GGA-PBEsol run on Mg6La4AgAu (space group Fmm2) finished: lowest optical phonon at the zone centre (negative if imaginary) = 26.78 cm⁻¹
MACE-MPA-0 (machine-learned potential) run on BaLaAu2Sn2 (space group P-3m1) (remark: without LO-TO splitting) finished: highest zone-center phonon = 138 cm⁻¹
TPSS run on Mg2LiNi (space group P4/mmm) (remark: doubtful) finished: mean Fermi velocity = 4.939 10⁵ m/s
WC run on CaS2 (space group Immm) finished: lowest optical phonon at the zone centre (negative if imaginary) = 114.0 cm⁻¹